- LiRhAl2 (space group Fm-3m, cubic): DFT-r2SCAN formation energy E_f of the most favorable swap defect between two different elements 0.78 eV
- LaIr3Ge2 (space group Imma), elements: metals: DFT-r2SCAN formation energy E_f of the most favorable swap defect between two different elements 2.97 eV